We ran rVV10 on Ga2Te3Se2 (C2/m) (remark: doubtful: the cell and its end members may not have kept one structure) and found that its alloy formation enthalpy from the C2/m parent compounds Ga₂Se₅ and Ga₂Te₅ is 1.819 meV per atom.